Task: estimate the MGGAC result for SiGeS4 in I-4 (1 + 1 superlattice).
Answer: electron effective mass 0.93 m_e